First-principles data

Q: What does HISS give for oxygen vacancy near the a-Al2O3/a-InGaZn4O7 interface (site with 2 Al and 1 In neighbors in amorphous Al2O3, 0.4 Å away from interface 2) (remark: one site in one model; one charge is only metastable; a nearby site is lower; a lower state of another sort isn't counted; includes a wider rearrangement of the stack; not converged with the cell's size; an unsure charge correction; a lower structure may be missing; the same calculation in HSE06 missed its lab check)?
A: The defect level (+2/+1) above EV of a-InGaZn4O7 is 4.69 eV and the defect level (+2/0) above EV of a-InGaZn4O7 is 3.72 eV.

Q: What does HSE06 give for N-decorated O vacancy near the interface of amorphous HfO2 on amorphous InGaZn4O7 (a-InGaZn4O7 side of interface 1, d = 0.6 Å) (remark: one site in one model; the glass itself may hold the carrier; its depth differs with its charge; this method missed its lab check)?
A: The defect level (+2/+1) above EV of a-InGaZn4O7 is 1.56 eV.